DFT results

Task: estimate the HSE06 result for ordered Ta0.5Nb0.5As (Pc) (remark: doubtful: it includes the strain energy of another functional's geometry).
Answer: alloy formation enthalpy from the I41md parent compounds NbAs and TaAs -2.240 meV per atom